Computed values

When hexagonal Au1 La1 Pd1 Sn1 (P63mc) is calculated with DFT-r2SCAN, the gold electric field gradient (Vzz) is 6.26 ×10²¹ V/m², the gold electric field gradient (EFG) asymmetry parameter is 0.00, the Au NQCC (absolute value) is 82.8 MHz and the highest NQR transition frequency for Au is 41.4 MHz.
We ran r2SCAN+U on trigonal Co1 O6 Os1 Pb1 (P312) and found that its osmium electric field gradient (Vzz) is -17.1 ×10²¹ V/m², its osmium electric field gradient (EFG) asymmetry parameter is 0.00, its Os NQCC (absolute value) is 355 MHz and its highest NQR transition frequency for Os is 178 MHz.
When trigonal Hg1 O2 Rb6 (P-31m) is calculated with r2SCAN+rVV10, the mercury electric field gradient (Vzz) is 9.05 ×10²¹ V/m² and the mercury electric field gradient (EFG) asymmetry parameter is 0.00.
We ran r2SCAN+rVV10 on tetragonal Ag1 Au2 Ge1 Te4 (I-42m) and found that its gold electric field gradient (Vzz) is -1.78 ×10²¹ V/m², its gold electric field gradient (EFG) asymmetry parameter is 0.00, its Au NQCC (absolute value) is 23.6 MHz and its highest NQR transition frequency for Au is 11.8 MHz.
We ran DFT-r2SCAN on monoclinic Ba8 Ir1 Pt2 (C2/m) and found that its iridium electric field gradient (Vzz) is -4.55 ×10²¹ V/m², its iridium electric field gradient (EFG) asymmetry parameter is 0.65, its Ir NQCC (absolute value) is 89.9 MHz, its highest NQR transition frequency for Ir is 48.0 MHz, its platinum electric field gradient (Vzz) is 6.90 ×10²¹ V/m² and its platinum electric field gradient (EFG) asymmetry parameter is 0.54.
We ran DFT-r2SCAN on tetragonal Ir1 Ti5 Zn4 (P4/mmm) and found that its iridium electric field gradient (Vzz) is -16.8 ×10²¹ V/m², its iridium electric field gradient (EFG) asymmetry parameter is 0.00, its Ir NQCC (absolute value) is 331 MHz and its highest NQR transition frequency for Ir is 166 MHz.
We ran DFT-r2SCAN on tetragonal B1 Ca1 Pd1 Pt2 (P4/mmm) and found that its platinum electric field gradient (Vzz) is -17.5 ×10²¹ V/m² and its platinum electric field gradient (EFG) asymmetry parameter is 0.18.
When rhombohedral F12 Hg1 Na6 (R-3) is calculated with DFT-r2SCAN, the mercury electric field gradient (Vzz) is 8.86 ×10²¹ V/m² and the mercury electric field gradient (EFG) asymmetry parameter is 0.00.